DFT results

tetragonal IrPtAl₂ (space group P4/mmm) by r2SCAN meta-GGA => electrons per atom (filled shells, Pt 5d) 9.1, band centre from the Fermi level (filled shells, Pt 5d) -4.73 eV, electrons per atom (filled shells, Ir 5d) 8.2, band centre from the Fermi level (filled shells, Ir 5d) -3.94 eV, electrons per atom (filled shells, Al 3p) 2.2, band centre from the Fermi level (filled shells, Al 3p) -5.56 eV
tetragonal CaCuNiF₆ (space group P4₂nm) by HSE06 hybrid DFT => calculated band gap 4.11 eV
CsSmS2 (space group R-3m) by r2SCAN+rVV10 => electron density of states mass 1.2 m_e, effective density of conduction states at 300 K 3.3e+19 per cm³, distance to the next conduction band 2.22 eV, hole mass 0.98 m_e, hole density of states mass 1.9 m_e, effective density of valence states at 300 K 6.7e+19 per cm³
orthorhombic Ca₇Tl₂PbN₂ (space group Cmmm) by r2SCAN meta-GGA => field gradient Vzz (Pb) -5.85 ×10²¹ V/m², field gradient's asymmetry (Pb) 0.40, field gradient Vzz (N) -0.51 ×10²¹ V/m², field gradient's asymmetry (N) 0.86, quadrupole coupling size (N) 0.252 MHz, highest NQR line (N) 0.243 MHz
monoclinic tetraphosphorus heptoxide (P₄O₇) (space group P2₁/c) by r2SCAN+rVV10 => mean Bader charge (P) 2.73 e, mean Bader charge (O) -1.56 e
tetragonal YbRu₂Ge₂ (space group I4/mmm), 99Ru Mössbauer spectrum by r2SCAN meta-GGA => isomer shift against Ru metal (Ru) -0.46 mm/s, quadrupole coupling (Ru) 0.46 mm/s, field gradient Vzz (Ru) 5.97 ×10²¹ V/m², field gradient's asymmetry (Ru) 0.03
hexagonal Rb₅PdAs₂ (space group P6₃/mmc) by r2SCAN+rVV10 => states at the Fermi level per eV per atom of its element (Pd 4d) 0.54, states at the Fermi level per eV per atom of its element (As 4s) 0.003, states at the Fermi level per eV per atom of its element (As 4p) 0.72
hexagonal CoIn (space group P6/mmm) by r2SCAN meta-GGA => log moment slope with log volume 0.63, hydrostatic bulk modulus 101 GPa
AgPbCl3 (space group Cm) by HSE06 hybrid DFT => calculated band gap 3.87 eV
orthorhombic TiMo₃ (space group Immm) by r2SCAN meta-GGA => plasma frequency 6.05 eV, rms Fermi velocity 5.87 ×10⁵ m/s, resistivity times mean free path 8.84 ×10⁻¹⁶ Ω m², lowest plasma frequency 5.16 eV, highest plasma frequency 6.66 eV, resistivity times mean free path along best axis 7.41 ×10⁻¹⁶ Ω m²
CaMgIn2 (space group Fm-3m) by r2SCAN meta-GGA => interband ε2 (3 eV) 16, interband ε2 (5 eV) 2.5
AgBe4SbO7 (space group P63mc) by r2SCAN shifted to the HSE06 gap => refractive index at long wavelengths 1.84, electronic permittivity 3.39, refractive index at 589 nm 1.86, birefringence at long wavelengths 0.001, birefringence at 589 nm 0.001, Abbe number 57